Simulation summary

At the PBE0-D3(BJ)//ωB97X-D3(BJ) level, the gas-phase dissociative electron attachment e⁻ + Mo(OMe) → Mo⁻ + OCH3 (remark: not checked against measurements) shows a thermochemical reaction threshold ΔE(0 K) of 2.53 eV.
At the PBEsol ΔSCF on r2SCAN geometries level, a Sb substitutional on Al in corundum (Al2O3) (charge -2, atom: O with 3 Al at 1.81 to 1.91 Å, 1 Sb at 2.10 Å and 1 O at 2.30 Å, 2.1 Å from the defect) (remark: such values missed their lab check) shows a ΔBE(O 1s) vs. defect-free bulk of -1.38 eV.
According to r2SCAN+rVV10, Zn/Zr co-doped rocksalt AlN with 4.17% Zn and 4.17% Zr on the cation sites (0 GPa, Al44Zn2Zr2N48 quasirandom supercell, single configuration) has an effective coordination number of N of 5.9 and an average bond distance of N to its bonded neighbors of 2.036 Å.
At the dielectric-dependent r2SCAN hybrid on r2SCAN geometries level, the 60° perfect dislocation in cubic Si in Fd-3m, #227 (Burgers vector 1/2⟨110⟩, line along ⟨110⟩, glide plane (111), core structure: glide set, with a 5/7 ring and its core atoms paired along the line, dipole array with cores 18 Å apart) (remark: the same calculation in HSE06 missed its lab check) shows an E_HOMO − E_VBM(bulk), with bulk E_g = 1.14 eV of 0.22 eV and a lowest unoccupied state above the bulk valence band maximum, for a bulk band gap of 1.14 eV of 0.70 eV.
At the harmonic transition-state theory on optB88-vdW//rev-vdW-DF2 level, CH2NH2* dissociation into CH2* and NH2* on Mo(321) (remark: the same calculation in rev-vdW-DF2 missed its lab check on barriers) shows a log10 k_fwd (s⁻¹) at 200 °C of 6.6, a log10 k_fwd (s⁻¹) at 300 °C of 7.8, a log10 k_fwd (s⁻¹) at 400 °C of 8.6 and a log10 k_b (s⁻¹ per site, unit coverages) at 300 °C of -3.3.
At the r2SCAN+rVV10 level, 4-layer WSe2 with AbA BcB AbA BcB stacking (site order: bottom to top, uppercase = anion) shows a lattice parameter fixed to that of the isolated monolayer of 3.303 Å, an electrostatic potential difference (vacuum above minus vacuum below) of -47.1 mV and an out-of-plane 2D polarisation (positive upwards) of -0.417 pC/m.
According to HSE06, rock-salt ScSe in Fm-3m, #225 (r2SCAN-relaxed structure) (remark: the lattice has imaginary phonons at 295 K in one or more functionals) has an average carrier speed at the Fermi level of 8.47 ×10⁵ m/s.
At the HISS level, near-interface Al_Ga plus H in an a-SiO2/a-InGaZnO4 stack (6.4 Å from interface 1 on the amorphous InGaZnO4 side) (remark: one site in one model; shallow levels aren't counted) shows a stable charge state q for any E_F in the a-InGaZnO4 gap of 1 e.
At the PBE0-D3(BJ)//ωB97X-D3(BJ) level, the gas-phase reaction HN(CH3)2 + Si(OH)(OSiH3)3 → H2O + Si(OSiH3)3(N(CH3)2) (second reactant: a molecular model of a lone silanol; surface modeled: silica) (remark: not checked against measurements) shows an enthalpy of reaction at 298 K of 35.5 kJ/mol.
At the r2SCAN-D4//ωB97X-D3(BJ) level, electron-attachment-induced PF3 loss from gas-phase Ni(CO)2(PF3) giving Ni(CO)2⁻ (remark: not checked against measurements; the double hybrid and the other functionals disagree) shows a thermochemical reaction threshold ΔE(0 K) of 0.71 eV.
At the LAK on r2SCAN geometries level, a Ga atom (neighbours O at 1.81, 1.84 and 1.92 Å; nearest metal In at 2.99 Å; 1.82 Å from the defect) with the most spin in its sphere at an O vacancy (charge +1; the missing O was bonded to 2 Ga and 1 Zn; nearest metals Ga at 1.8 Å, Ga at 1.8 Å, Zn at 2.2 Å, Ga at 3.2 Å and In at 3.4 Å) in amorphous InGaZnO4 of low density (5.24 g/cm³) (remark: not checked against measurements; a learned potential made the glass; the isotropic part lacks core polarization; this form is never the stable one in HSE06) shows an a_iso for ⁶⁹Ga of 1244 MHz, a principal value of A(⁶⁹Ga) with the smallest magnitude of 1185 MHz, an intermediate-magnitude principal component of the gallium-69 hyperfine interaction of 1190 MHz and a principal ⁶⁹Ga HFCC (largest in magnitude) of 1357 MHz.
At the rev-vdW-DF2 level, the reaction CN* → C* + N* on N/Ti-terminated TiN(100) (remark: a much lower path may exist) shows a C-N bond length in the transition state (breaking bond) of 2.25 Å, a ν‡ (magnitude of the imaginary frequency, fixed slab) of 381 cm-1, a net adsorbate charge at the transition state from Bader analysis of -0.88 e and a ΔZPE‡ (forward) of -0.04 eV.
According to transition-state theory on rev-vdW-DF2//r2SCAN+rVV10, the reaction Pb (adatom) + Ge (top layer) → Pb (top layer) + Ge (adatom) (an adatom's exchange into the top layer) on adsorbate-free Ge-terminated Si(001) surface with 2×1 periodicity (surface supercell of 2.36 nm²) (remark: not checked against measurements; a spin crossing wasn't calculated; a structure isn't fully relaxed; its electronic state is in doubt) has a decadic logarithm of the kinetic constant for passing over the barrier, k in s⁻¹, at 400 °C of 4.6, a decadic logarithm of the kinetic constant for passing over the barrier, k in s⁻¹, at 600 °C of 6.6, a decadic logarithm of the kinetic constant for passing over the barrier, k in s⁻¹, at 800 °C of 7.8 and a decadic logarithm of the kinetic constant for passing over the barrier, k in s⁻¹, at 1000 °C of 8.6.
At the HSE06 ΔSCF on r2SCAN geometries level, a F substitutional on O paired with a Ge substitutional on Si in α-quartz SiO2 in P3_221, #154 (charge +1, atom: Ge with 3 O at 1.69 to 1.70 Å and 1 F at 1.95 Å, part of the defect) (remark: such values missed their lab check) shows a Ge 2p binding energy minus that of germanium substituting for silicon in charge state 0 of 2.18 eV.
At the r2SCAN level, an Er substitutional on C in 3C-SiC in F-43m, #216 (relaxed off-site Er, interstitial–vacancy-like configuration, defect charge +3) shows a d(Er–Si) for the 2 closest Si neighboring Er or its starting site of 2.41 Å, a k_stretch(Er–Si) for the 2 nearest Si neighbouring Er or its starting site of 15.0 eV/Å², a d(Er–C) for the 4 closest C neighboring Er or its starting site of 2.51 Å, a k_stretch(Er–C) for the 4 nearest C neighbouring Er or its starting site of 2.8 eV/Å², a d(Er–Si) for the 3rd–4th closest Si atoms among the neighbours of Er and of its original site of 2.78 Å and an Er–Si bond-stretching force constant (3rd to 4th closest Si atoms among the neighbours of Er and of its original site) of 6.0 eV/Å².
According to B3LYP-D4/C-PCM, the second transition state in the aqueous oxidation of the Si-Si bond of Si(OSiH3)(SiH3)(OH)-SiH3 (a cluster model of silicon with oxygen) by peracetic acid (3 further explicit waters, etchant at 1 mol/L, multistep oxidation; at this point: Si-O forms, Si-Si breaks, O-O breaks and 2 H transfers) has a length of the Si–Si bond to the leaving group of 2.431 Å and an imaginary frequency (absolute value) of 420 cm-1.
According to r2SCAN+rVV10//rev-vdW-DF2, the elementary step CH2* → CH* + H* at the Al/Ir-terminated (110) surface of IrAl (remark: not checked against measurements) has a reaction energy with each species adsorbed separately of -0.21 eV.
According to PBE0-D3(BJ)//ωB97X-D3(BJ), the gas-phase dissociative electron attachment e⁻ + In(OiPr)2 → In(OiPr) + OiPr⁻ (remark: not checked against measurements) has a thermochemical reaction threshold ΔE(0 K) of -0.42 eV.
At the ωB97X-D3(BJ) level, gaseous Ni(OH)2 (name: dihydroxonickel) shows a zero-point energy of 0.694 eV, a minimum harmonic frequency ω_min of 126 cm-1 and a harmonic wavenumber of the highest-frequency mode of 3951 cm-1.
At the r2SCAN+rVV10 level, atomic O adsorbed on GaN(0001), with H on three in four of the top Ga atoms (adsorbate density 0.95 nm^-2) (remark: the slab has an unscreened polarization field; at best metastable, as a reacted form is lower in r2SCAN+rVV10; a bond of the surface opens) shows a surface deformation energy of 1.71 eV, an interaction energy (E_int) of the distorted fragments, adsorbate and surface of -3.82 eV, a nonlocal vdW term of the adsorption energy of -0.11 eV, a change in zero-point vibrational energy on adsorption of 0.08 eV and a highest adsorbate harmonic frequency of 803 cm-1.
According to LAK on r2SCAN geometries, a Ga atom (bonded to 5 O at 1.90 to 2.00 Å) in amorphous gallium-zinc oxide (5:1 Ga:Zn) (pristine, quenched model 1) (remark: such values missed their lab check; a learned potential made the glass; the sign means little, as η is near 1) has a quadrupole interaction constant C_Q of the ⁷¹Ga nucleus of -15.7 MHz.
According to r2SCAN+rVV10, hydroxylated anatase TiO2 (001) surface, terminal OH density 4.7 nm⁻², following replacement of 0.8 OH nm⁻² by Cl (cell area 1.28 nm²) (remark: a rebuilt layer, which a real surface needn't reach) has an E_v of the slab's upper half relative to E_vac of -8.24 eV and a lowest unoccupied eigenvalue of the upper half of the slab, aligned to the vacuum level of -5.43 eV.
According to r2SCAN, H solute at the Σ13 (320)/[001] symmetrical tilt grain boundary of fcc Cu (one impurity atom per 0.69 nm²) (remark: not checked against measurements) has a free-surface segregation energy, ΔE_seg^FS, relative to interstitial solute in bulk Cu, for the lowest-energy site on either fracture surface (negative = segregation favored) of -0.72 eV.
At the optB88-vdW//rev-vdW-DF2 level, the loss of one H atom from adsorbed CH3NH2 to the Ni(111) surface, leaving CH2NH2* and H* (remark: not checked against measurements) shows a reaction energy with each species adsorbed separately of 0.17 eV.